GGA-PBEsol predicts that K2NiCoH6 (P-3m1, trigonal) has an isotropic aggregate VS of 2.539 km s⁻¹ and a Debye temperature derived from elastic moduli of 365.4 K.
GGA-PBEsol predicts that AlGa3Se4Te2 (Cm) has a mh* (harmonic average over directions) of 0.731 mₑ.
r2SCAN+rVV10 gives V2NbSe4Te2 (P-6m2) (remark: doubtful) a formation enthalpy of -0.7 eV atom⁻¹.
PET-OMat-S+D3(BJ) (machine-learned potential) predicts that GeCl2Br2 (C2/c, monoclinic) has a volume per atom of 33 Å^3/atom.